Simulation summary

Crystal & Space group & System & Theory & Remark & Result \\
\hline
Ca₃Ge₂ & #127 & - & r²SCAN & - & nearest neighbours (Ge–Ge) 2.56 Å; nearest neighbours (Ca–Ge) 3.14 Å \\
SrTiOsO6 & C2 & - & r²SCAN & - & mean electron effective mass 8.40 m_e \\
Sr6Au2S & Pnnm & 197Au Mössbauer spectrum & r²SCAN & - & quadrupole splitting (Au) 0.57 mm/s; field gradient Vzz (Au) 5.26 ×10²¹ V/m²; field gradient's asymmetry (Au) 0.29 \\
CuNb₃O₈ & #14 & Ti_{Nb}, site 4e at 0.49 0.24 0.33, in the growth that favours it most & r²SCAN with HSE06 band edges & further charges may be stable & formation energy with Fermi level at valence band top (charge -1) 0.48 eV \\
SrSb2 & P21/m & electrons & r²SCAN + spin-orbit coupling & The undoped crystal's own electrons and holes change the coefficient by 10 μV/K or more up to 10¹⁹ per cm³ at 300 K, up to 10²⁰ at 600 K and up to 10²⁰ at 900 K, and the second set's often at heavier doping and lower temperature too. Those values hang on the gap, and on giving electrons and holes the same relaxation time. r2SCAN usually makes a gap too narrow & Seebeck coefficient at 300 K (doping 1e+18 per cm³) -25 μV/K \\
SrCa₂BiN & #123 & O_{Bi} & HSE & - & transition level above valence band (+1/0) 0.36 eV; transition level below conduction band (+1/0) 0.47 eV \\
glassy Te-As-Ge (21 at.% As and 5 at.% Ge, balance Te) & - & - & r²SCAN with HSE06's shift & a learned potential made the glass; this method failed a lab check: Tauc gap, between like materials & calculated Tauc gap 0.696 eV \\
Cu₂CdGeSeS₃ & #8 & V_{Ge}×, Ge-rich & r²SCAN & ends as Cu on Ge's site beside a vacancy of Cu & formation energy 2.10 eV \\
NbFeRhPt & Pmmm & - & r²SCAN & - & field gradient Vzz (Nb) -0.51 ×10²¹ V/m² \\
PbI2 on MoTe2 & - & - & HSE06 with a spin-orbit shift & - & calculated lower sheet's gap 1.367 eV; calculated upper sheet's gap 2.450 eV \\
hexagonal GaN & - & W_{Ga}, in the growth that favours it most & r²SCAN with HSE06 band edges & further charges may be stable & formation energy with Fermi level at valence band top (charge +2) -1.30 eV; formation energy with Fermi level at valence band top (charge +1) 0.68 eV \\
FeCoNiPt & Pmmm & - & r²SCAN & - & field gradient Vzz (Ni) -0.19 ×10²¹ V/m²; field gradient's asymmetry (Ni) 0.11; quadrupole coupling size (Ni) 0.743 MHz; field gradient Vzz (Pt) 1.38 ×10²¹ V/m²; field gradient's asymmetry (Pt) 0.33 \\
Fe2SnSb2 & C2/c & - & r²SCAN + spin-orbit coupling & - & orbital moments (spins along b, Fe) 0.087 μB; orbital moments (spins along [−0.01 0 1], Fe) 0.088 μB \\
EuCoF₆ & #2 & - & HSE & - & calculated band gap 4.19 eV \\
AlAsS₃ & #12 & - & HSE06 + spin-orbit coupling & - & undoped conductivity over relaxation time (best conducting, 900 K) 0.00028 ×10¹⁸ per Ω m s; undoped conductivity over relaxation time (second, 900 K) 2.2e-05 ×10¹⁸ per Ω m s; undoped conductivity over relaxation time (third, 900 K) 9.5e-06 ×10¹⁸ per Ω m s \\
Ta₂V₂AuC₃ & #194 & 197Au Mössbauer spectrum & r²SCAN & - & quadrupole splitting (Au) -2.46 mm/s; field gradient Vzz (Au) -23.1 ×10²¹ V/m²; field gradient's asymmetry (Au) 0.06 \\
stannite CuZn₂InS₄ & #121 & Mn_{Zn} & DD-RSH-CAM & - & transition level above valence band (+1/0) 0.72 eV; transition level below conduction band (+1/0) 1.98 eV \\
glassy Se-Te-Sb (35 at.% Te and 27 at.% Sb, balance Se) & - & - & r²SCAN+rVV10 & - & mean coordination 2.425 \\
Ca₃Pb & #221 & - & HSE06 + spin-orbit coupling & - & undoped Seebeck coefficient with scattering by density of states (300 K) -50 μV/K; undoped Seebeck coefficient with scattering by density of states (600 K) -81 μV/K; undoped Seebeck coefficient with scattering by density of states (900 K) -86 μV/K \\
Ba₃SrMo₄O₁₆ & #1 & holes & r²SCAN + spin-orbit coupling & The holes are so heavy that they may hop rather than move in bands, which the calculation assumes & highest power factor over relaxation time (300 K) 11 ×10¹⁰ W/(m K² s); highest power factor over relaxation time (600 K) 13 ×10¹⁰ W/(m K² s); highest power factor over relaxation time (900 K) 13 ×10¹⁰ W/(m K² s) \\
Sr₂IrNbO₆ & #12 & - & r²SCAN & - & quadrupole coupling size (Ir) 12.6 MHz; highest NQR line (Ir) 6.45 MHz \\
V₂IrC & #166 & - & r²SCAN & - & quadrupole coupling size (Ir) 260 MHz; highest NQR line (Ir) 130 MHz \\
MnPd7Bi2As2 & I4/mmm & - & r²SCAN + spin-orbit coupling & - & orbital moments (spins along c, Mn) 0.014 μB; orbital moments (spins along c, As) 0.001 μB; orbital moments (spins along [110], Mn) 0.012 μB; orbital moments (spins along [110], As) 0.003 μB \\
Y2Fe3B6 & Cmmm & - & r²SCAN + spin-orbit coupling & - & magnetic anisotropy constant 0.24 MJ/m³; magnetic anisotropy energy 0.059 meV per magnetic atom \\
Mg₂Ir₂Si₃ & #12 & 193Ir Mössbauer spectrum & r²SCAN & - & quadrupole splitting (Ir) -1.74 mm/s; field gradient Vzz (Ir) -10.6 ×10²¹ V/m²; field gradient's asymmetry (Ir) 0.62 \\
AuCu3-type YbPd₃ & - & - & r²SCAN & - & states at the Fermi level per eV per atom of its element (Yb 5d) 0.42; states at the Fermi level per eV per atom of its element (Yb 4f) 4.21; states at the Fermi level per eV per atom of its element (Pd 4d) 0.59 \\
glassy ZrSiO₄ & - & Agᵢ, mean over sites & HSE & this method failed its lab check; a learned potential made the glass; only 1 of 6 sites gave a value & effective correlation energy U (charge +2) 0.17 eV \\
NiCo₃Cr₈S₁₆ & #25 & - & r²SCAN & - & site moments (Ni) -1.33 μB \\
Ba₇Al₁₀ & #166 & - & r²SCAN & - & energy above hull 0.0 meV/atom; cohesive energy 3.25 eV/atom; states at Fermi level 0.30 per eV per atom; unenhanced Sommerfeld coefficient 12.2 mJ/(mol K²); density 3.91 g/cm³ \\
Ag₄Au₂Bi₃ & #12 & 197Au Mössbauer spectrum & r²SCAN & - & quadrupole splitting (Au) 1.42 mm/s; field gradient Vzz (Au) 13.4 ×10²¹ V/m²; field gradient's asymmetry (Au) 0.13 \\
Mn3Ni & Pmmn & - & r²SCAN + spin-orbit coupling & - & magnetic anisotropy constant 0.19 MJ/m³; magnetic anisotropy energy 0.021 meV per magnetic atom \\
Ag₂AuF₃ & #12 & - & r²SCAN & - & field gradient Vzz (Au) -28.0 ×10²¹ V/m²; field gradient's asymmetry (Au) 0.16; quadrupole coupling size (Au) 371 MHz; highest NQR line (Au) 186 MHz \\